{"formula": "K2ZnTe2", "sg": "Ibam", "case": "hole carriers", "xc": "HSE06 + spin-orbit coupling", "Seebeck coefficient at 900 K (doping 1e+18 per cm³) [μV/K]": 715, "Seebeck coefficient at 900 K (doping 1e+19 per cm³) [μV/K]": 517, "Seebeck coefficient at 900 K (doping 1e+20 per cm³) [μV/K]": 320, "Seebeck coefficient at 900 K (doping 1e+21 per cm³) [μV/K]": 130}
{"formula": "Rb2MnO3", "sg": "Cmcm", "case": "at 300 K", "xc": "r2SCAN+U", "median speed (heat carriers along the worst direction) [km/s]": 1.7, "median lifetime (heat carriers along the worst direction) [ps]": 3.0}